We ran GGA-PBE on Sc₆InGaAl₄N₁₂ (space group #2) (remark: doubtful: it includes the strain energy of another functional's geometry) and found that its mixing energy relative to Sc₃InAl₂N₆ and Sc₃GaAl₂N₆ in the C2/m structure is 3.549 meV/atom.